Calculated properties

formula, symmetry, method, net moment [μB per atom]
MnRuP₄, P2/m, v2-sregTM, 0.17
CmAs, Fm-3m, DFT-HSE06, 3.49